Simulation summary

Formula & Space group & Case & Functional & Remark & Result \\
\hline
a free-standing (-101) film of 8 cation layers cut from monoclinic (P21/c) Hf0.5Zr0.5O2 & - & Hf and Zr in alternate planes, with 3 HCl taken up on each face per 35 Å² cell & r2SCAN+rVV10 & not checked against measurements & mean bond length of Cl bound to 1 cation (at the surface) 2.51 Å; mean Bader charge of Cl bound to 1 cation (at the surface) -0.65 e; mean bond length of Cl bound to 2 cations (at the surface) 2.56 Å; mean Bader charge of Cl bound to 2 cations (at the surface) -0.66 e; mean bond length of O bound to 3 cations (at the surface) 2.07 Å; mean Bader charge of O bound to 3 cations (at the surface) -1.29 e \\
amorphous In-Ga-Zn oxide (In:Ga:Zn = 5:1:3) & - & In atom (neighbours O at 2.14, 2.15, 2.15, 2.15, 2.18 and 2.46 Å; nearest metal In at 3.23 Å; 3.75 Å from the defect) at interstitial H (charge 0; as H on metal; nearest metals Zn at 1.7 Å, In at 2.7 Å, In at 2.9 Å, Zn at 2.9 Å and In at 3.5 Å) & r²SCAN & a learned potential made the glass; the structure isn't a minimum in HSE06; this form is never the stable one in HSE06 & net s spin on the atom (in its PAW sphere) -0.001 electrons; net p spin on the atom (in its PAW sphere) -0.001 electrons; net d spin on the atom (in its PAW sphere) 0.001 electrons \\
isolated system of one neutral indium atom and one neutral xenon atom & - & lowest-lying state found, central collision (b = 0), energy in the centre-of-mass frame & scalar-relativistic r2SCAN & not checked against measurements & distance of closest approach (at 1000 eV) 0.738 Å; distance of closest approach (at 3000 eV) 0.531 Å \\
silicon & Fd$\bar{3}$m & tensile axis ∥ [111], all other σ$_{ij}$ = 0 & RPBE & the same calculation in r2SCAN missed its lab check & ideal tensile strength (first peak of the true stress) 18.4 GPa \\
wurtzite Al$_{0.75}$Sc$_{0.25}$N co-doped with Zn (4.17% of cation sites) and Si (4.17% of cation sites) & - & fully relaxed, single Al$_{32}$Sc$_{12}$Si$_2$Zn$_2$N$_{48}$ SQS & GGA-PBEsol & the same calculation in r2SCAN+rVV10 missed its lab check & optical permittivity perpendicular to c 5.29; optical permittivity along c 5.57 \\
indium zinc oxide (amorphous, 1 In per 1 Zn) & - & In atom (bonded to 5 O; 3.80 Å from the defect) at an O vacancy (charge 0; the missing O was bonded to 1 In and 3 Zn; nearest metals In at 1.5 Å, Zn at 1.7 Å, Zn at 2.4 Å, Zn at 2.4 Å and In at 3.4 Å) & r²SCAN & not checked against measurements; a learned potential made the glass; with the core hole its sign may differ & initial-state In 1s binding-energy shift (relative to its element's mean in the defect-free film) -0.15 eV; initial-state In 1s binding-energy shift (relative to the same atom without the defect) 0.04 eV \\
amorphous In-Ga-Zn oxide (In:Ga:Zn = 2:1:1) & - & In atom (bonded to 4 O at 2.04 to 2.11 Å), defect-free, quenched sample 6 & r²SCAN & such values missed their lab check, which had only other elements; a learned potential made the glass & quadrupole coupling C_Q of ¹¹⁵In 109 MHz; field-gradient asymmetry η 0.44 \\
rutile SnO2 & P42/mnm & vacancy of Sn, charge -1, spin 1/2, about C1 symmetry, nucleus: Sn with 6 O at 2.00 to 2.26 Å, 3.07 Å from the atom with the most spin & PBEsol on HSE06 geometries & the state is in doubt & net spin on the atom (in its Voronoi cell) 0.000 electrons \\